According to r2SCAN, an O atom (bonded to 1 In and 3 Zn; 3.65 Å from the defect) at an O vacancy (charge +2; the missing O was bonded to 1 In, 2 Ga and 1 Zn; nearest metals In at 2.2 Å, Zn at 2.4 Å, Ga at 2.5 Å, Ga at 2.8 Å and In at 3.1 Å) in amorphous InGaZnO4 cooled from the melt at 3 K/ps (remark: not checked against measurements; a learned potential made the glass; without the cell's charged background, about 0.2 eV higher per unit of positive charge; with the core hole its sign may differ) has an initial-state chemical shift of the O 1s binding energy from its mean in the defect-free film of 0.03 eV and an initial-state O 1s core-level binding energy shift relative to the same atom in the defect-free structure of 0.13 eV.